Calculated properties

Q: What does HSE06 give for substitutional Cr on the Mo site with an adjacent H adatom in freestanding single-layer 2H-MoSe$_{2}$ (remark: the same atoms are lower as another defect; such sites, shapes and spins missed their lab check)?
A: The Cr–Se bond length to the nearest neighbor (q = +1) is 2.43 angstrom, the Bader net charge on chromium in charge state +1 is 1.07 e, the H–Se bond length to the nearest neighbor (q = +1) is 1.48 angstrom, the H atom height h relative to the outer atomic plane of the sheet at charge +1 is 1.28 angstrom, the Bader net charge on hydrogen in charge state +1 is -0.01 e and the Cr–Se bond length to the nearest neighbor (q = 0) is 2.42 angstrom.